DFT results

Q: What does DFT (r2SCAN) give for La2Ir2Ge2C [C2/m]?
A: The electrons per atom (filled shells, Ge 4s) is 1.4, the band centre from the Fermi level (filled shells, Ge 4s) is -9.13 eV, the electrons per atom (filled shells, Ge 4p) is 2.8, the band centre from the Fermi level (filled shells, Ge 4p) is -3.34 eV, the electrons per atom (filled shells, C 2p) is 3.0 and the band centre from the Fermi level (filled shells, C 2p) is -5.07 eV.

Task: estimate the DFT (r2SCAN) result for Mn2Rh5ZnB2 [P4/mbm].
Answer: electrons per atom (filled shells, B 2p) 2.4 and band centre from the Fermi level (filled shells, B 2p) -4.76 eV

Task: estimate the DFT (r2SCAN) result for Hf3Ni3Sb4 [I-43d].
Answer: electrons per atom (filled shells, Sb 5p) 3.7 and band centre from the valence band top (filled shells, Sb 5p) -3.53 eV

Q: What does r²SCAN+U give for AgCuF3 [P63/mmc]?
A: The electrons per atom (filled shells, Ag 4d) is 9.9, the band centre from the valence band top (filled shells, Ag 4d) is -0.76 eV, the electrons per atom (filled shells, Cu 3d) is 9.1, the band centre from the valence band top (filled shells, Cu 3d) is -4.16 eV, the electrons per atom (filled shells, F 2p) is 5.7 and the band centre from the valence band top (filled shells, F 2p) is -4.34 eV.

Task: estimate the DFT (r2SCAN) result for Ag3SbCl2F6 [C2/m].
Answer: electrons per atom (filled shells, Ag 4d) 9.9, band centre from the valence band top (filled shells, Ag 4d) -1.77 eV, electrons per atom (filled shells, Sb 5s) 0.6, band centre from the valence band top (filled shells, Sb 5s) -10.18 eV, electrons per atom (filled shells, Sb 5p) 0.8 and band centre from the valence band top (filled shells, Sb 5p) -7.07 eV

Q: What does r²SCAN+rVV10 give for C10H18AuClCuN4O4 [C2221]?
A: The electrons per atom (filled shells, Au 5d) is 9.5, the band centre from the valence band top (filled shells, Au 5d) is -2.92 eV, the electrons per atom (filled shells, C 2p) is 2.9, the band centre from the valence band top (filled shells, C 2p) is -4.77 eV, the electrons per atom (filled shells, O 2p) is 4.7 and the band centre from the valence band top (filled shells, O 2p) is -4.11 eV.

Q: What does r²SCAN+rVV10 give for C9H9FN2O [P-1]?
A: The electrons per atom (filled shells, C 2p) is 2.7, the band centre from the valence band top (filled shells, C 2p) is -5.01 eV, the electrons per atom (filled shells, H 1s) is 0.7, the band centre from the valence band top (filled shells, H 1s) is -5.87 eV, the electrons per atom (filled shells, O 2p) is 4.7 and the band centre from the valence band top (filled shells, O 2p) is -3.45 eV.

Q: What does r²SCAN+rVV10 give for La3BiS6 [Cmc21]?
A: The electrons per atom (filled shells, La 5d) is 1.7, the electrons per atom (filled shells, La 4f) is 0.2, the band centre from the valence band top (filled shells, La 4f) is -1.17 eV, the electrons per atom (filled shells, Bi 6s) is 1.9, the band centre from the valence band top (filled shells, Bi 6s) is -9.93 eV and the electrons per atom (filled shells, Bi 6p) is 2.2.

Q: What does DFT (r2SCAN) give for wurtzite BeSe [P63mc]?
A: The electrons per atom (filled shells, Se 4p) is 4.3 and the band centre from the valence band top (filled shells, Se 4p) is -2.86 eV.

Q: What does r²SCAN+rVV10 give for C4H14Br4N2Pd [P21/c]?
A: The electrons per atom (filled shells, N 2p) is 3.7, the band centre from the valence band top (filled shells, N 2p) is -8.69 eV, the electrons per atom (filled shells, H 1s) is 0.6, the band centre from the valence band top (filled shells, H 1s) is -6.57 eV, the electrons per atom (filled shells, Pd 4d) is 8.9 and the band centre from the valence band top (filled shells, Pd 4d) is -1.86 eV.

Q: What does DFT (r2SCAN) give for Rb2Pt(CO3)2 [C2/m]?
A: The electrons per atom (filled shells, O 2p) is 4.8 and the band centre from the valence band top (filled shells, O 2p) is -4.54 eV.

Q: What does DFT (r2SCAN) give for lanthanum sulfofluoride [P-6m2]?
A: The electrons per atom (filled shells, La 5d) is 1.4, the band centre from the valence band top (filled shells, La 5d) is -3.27 eV, the electrons per atom (filled shells, La 4f) is 0.2, the band centre from the valence band top (filled shells, La 4f) is -2.43 eV, the electrons per atom (filled shells, S 3p) is 4.7 and the band centre from the valence band top (filled shells, S 3p) is -1.08 eV.

Q: What does DFT (r2SCAN) give for CuNiMnSe4 [Imma]?
A: The electrons per atom (filled shells, Se 4p) is 4.6 and the band centre from the Fermi level (filled shells, Se 4p) is -3.56 eV.

Task: estimate the DFT (r2SCAN) result for Ba7H12I2 [P-6].
Answer: electrons per atom (filled shells, Ba 5p) 6.0, band centre from the valence band top (filled shells, Ba 5p) -11.71 eV, electrons per atom (filled shells, H 1s) 1.7, band centre from the valence band top (filled shells, H 1s) -0.91 eV, electrons per atom (filled shells, I 5p) 5.7 and band centre from the valence band top (filled shells, I 5p) -2.26 eV

Task: estimate the DFT (r2SCAN) result for LaHO [P4/nmm].
Answer: electrons per atom (filled shells, La 5d) 1.3, band centre from the valence band top (filled shells, La 5d) -2.10 eV, electrons per atom (filled shells, La 4f) 0.2, band centre from the valence band top (filled shells, La 4f) -1.28 eV, electrons per atom (filled shells, O 2p) 4.7 and band centre from the valence band top (filled shells, O 2p) -1.90 eV

Task: estimate the DFT (r2SCAN) result for Nb3PdAg [I4mm].
Answer: electrons per atom (filled shells, Nb 4d) 4.2, band centre from the Fermi level (filled shells, Nb 4d) -1.99 eV, electrons per atom (filled shells, Pd 4d) 9.3, band centre from the Fermi level (filled shells, Pd 4d) -3.34 eV, electrons per atom (filled shells, Ag 4d) 9.7 and band centre from the Fermi level (filled shells, Ag 4d) -5.29 eV